First-principles data

We ran binary-encounter-Bethe (BEB) theory on G0W0 levels//ωB97X-D3(BJ) on gaseous Mg(vinyl)2 (name: divinylmagnesium) (remark: not checked against measurements) and found that its total electron-impact ionization cross section at 10 eV is 0.168 Å², its total electron-impact ionization cross section at 12 eV is 1.37 Å², its total electron-impact ionization cross section at 15 eV is 3.28 Å², its total electron-impact ionization cross section at 20 eV is 6.53 Å², its total electron-impact ionization cross section at 30 eV is 10.8 Å² and its total electron-impact ionization cross section at 50 eV is 13.7 Å².
When gaseous YH(OiPr)2 (name: hydridodiisopropoxoyttrium) is calculated with binary-encounter-Bethe (BEB) theory on G0W0 levels//ωB97X-D3(BJ) (remark: not checked against measurements), the total electron-impact ionization cross section at 10 eV is 0.285 Å², the total electron-impact ionization cross section at 12 eV is 1.49 Å², the total electron-impact ionization cross section at 15 eV is 4.19 Å², the total electron-impact ionization cross section at 20 eV is 10.0 Å², the total electron-impact ionization cross section at 30 eV is 18.2 Å² and the total electron-impact ionization cross section at 50 eV is 25.0 Å².
When gaseous HfCl3(NHMe) (name: trichloro(methylamido)hafnium) is calculated with binary-encounter-Bethe (BEB) theory on G0W0 levels//ωB97X-D3(BJ) (remark: not checked against measurements), the total electron-impact ionization cross section at 10 eV is 0.00255 Å², the total electron-impact ionization cross section at 12 eV is 0.275 Å², the total electron-impact ionization cross section at 15 eV is 2.77 Å², the total electron-impact ionization cross section at 20 eV is 7.59 Å², the total electron-impact ionization cross section at 30 eV is 13.9 Å² and the total electron-impact ionization cross section at 50 eV is 18.8 Å².
We ran binary-encounter-Bethe (BEB) theory on G0W0 levels//ωB97X-D3(BJ) on gaseous SbH2(NH2) (name: amidodihydridoantimony) (remark: not checked against measurements) and found that its total electron-impact ionization cross section at 10 eV is 0.0766 Å², its total electron-impact ionization cross section at 12 eV is 0.762 Å², its total electron-impact ionization cross section at 15 eV is 2.09 Å², its total electron-impact ionization cross section at 20 eV is 4.14 Å², its total electron-impact ionization cross section at 30 eV is 6.75 Å² and its total electron-impact ionization cross section at 50 eV is 8.41 Å².
We ran binary-encounter-Bethe (BEB) theory on G0W0 levels//ωB97X-D3(BJ) on gaseous Sn(CH2Ph)Cl3 (name: (benzyl)trichlorotin) (remark: not checked against measurements) and found that its total electron-impact ionization cross section at 10 eV is 0.230 Å², its total electron-impact ionization cross section at 12 eV is 1.02 Å², its total electron-impact ionization cross section at 15 eV is 4.65 Å², its total electron-impact ionization cross section at 20 eV is 11.7 Å², its total electron-impact ionization cross section at 30 eV is 21.4 Å² and its total electron-impact ionization cross section at 50 eV is 28.9 Å².
We ran binary-encounter-Bethe (BEB) theory on G0W0 levels//ωB97X-D3(BJ) on gaseous InHBr (name: bromohydridoindium) (remark: not checked against measurements) and found that its total electron-impact ionization cross section at 10 eV is 0.230 Å², its total electron-impact ionization cross section at 12 eV is 1.09 Å², its total electron-impact ionization cross section at 15 eV is 2.77 Å², its total electron-impact ionization cross section at 20 eV is 5.05 Å², its total electron-impact ionization cross section at 30 eV is 7.60 Å² and its total electron-impact ionization cross section at 50 eV is 9.36 Å².
We ran binary-encounter-Bethe (BEB) theory on G0W0 levels//ωB97X-D3(BJ) on gaseous GaCl(NMe3) (name: chloro(trimethylamine)gallium) (remark: not checked against measurements) and found that its total electron-impact ionization cross section at 10 eV is 0.363 Å², its total electron-impact ionization cross section at 12 eV is 1.41 Å², its total electron-impact ionization cross section at 15 eV is 3.47 Å², its total electron-impact ionization cross section at 20 eV is 7.60 Å², its total electron-impact ionization cross section at 30 eV is 13.3 Å² and its total electron-impact ionization cross section at 50 eV is 17.9 Å².
When gaseous RuS3 (name: ruthenium trisulfide) is calculated with binary-encounter-Bethe (BEB) theory on G0W0 levels//ωB97X-D3(BJ) (remark: not checked against measurements), the total electron-impact ionization cross section at 10 eV is 0.162 Å², the total electron-impact ionization cross section at 12 eV is 1.47 Å², the total electron-impact ionization cross section at 15 eV is 4.28 Å², the total electron-impact ionization cross section at 20 eV is 8.30 Å², the total electron-impact ionization cross section at 30 eV is 13.3 Å² and the total electron-impact ionization cross section at 50 eV is 16.5 Å².